Q: What does GGA-PBEsol give for a Co2Ni3Cu2(100) slab [No. 107] (film thickness 4.9 Å)?
A: The surface energy is 2.41 J/m2.

Q: What does r2SCAN+SOC give for a Ga-for-Si substitution (Ga_Si) in CeMnSi [No. 129] (1 in every 8 substituted)?
A: The density of states within about 0.4 eV of the Fermi level is 1.750 states/eV per atom.